Simulation summary

monoclinic As6Ca3Sc2Zr (C2/m) by r²SCAN → absorption cross section per unit volume of a small sphere in water from 400 to 700 nm 20 μm²/μm³, absorption cross section per unit volume of a small sphere in water from 700 to 1350 nm 9.2 μm²/μm³
NbCo2Zn (Fm-3m) by r²SCAN → absorption cross section per unit volume of a small sphere in water from 400 to 700 nm 8.2 μm²/μm³, absorption cross section per unit volume of a small sphere in water from 700 to 1350 nm 3.3 μm²/μm³
tetragonal Ba4BrSe3 (I4/mmm) by r2SCAN+rVV10 → absorption cross section per unit volume of a small sphere in water from 400 to 700 nm 0.63 μm²/μm³, absorption cross section per unit volume of a small sphere in water from 700 to 1350 nm 24 μm²/μm³
rhombohedral Ga2Sr2Zn15 (R-3m) by r²SCAN → absorption cross section per unit volume of a small sphere in water from 400 to 700 nm 7.9 μm²/μm³, absorption cross section per unit volume of a small sphere in water from 700 to 1350 nm 2.9 μm²/μm³
monoclinic In7Ni4Y3 (C2/m) by r²SCAN → absorption cross section per unit volume of a small sphere in water from 400 to 700 nm 19 μm²/μm³, absorption cross section per unit volume of a small sphere in water from 700 to 1350 nm 4.8 μm²/μm³
monoclinic S2Se2Y3 (C2/m) by r2SCAN+rVV10 → absorption cross section per unit volume of a small sphere in water from 400 to 700 nm 3.2 μm²/μm³, absorption cross section per unit volume of a small sphere in water from 700 to 1350 nm 21 μm²/μm³
tetragonal Hf2InRh3 (P4/mmm) by r²SCAN → absorption cross section per unit volume of a small sphere in water from 400 to 700 nm 13 μm²/μm³, absorption cross section per unit volume of a small sphere in water from 700 to 1350 nm 7.4 μm²/μm³
hexagonal InMgPt (P-62m) by r²SCAN → absorption cross section per unit volume of a small sphere in water from 400 to 700 nm 24 μm²/μm³, absorption cross section per unit volume of a small sphere in water from 700 to 1350 nm 3.1 μm²/μm³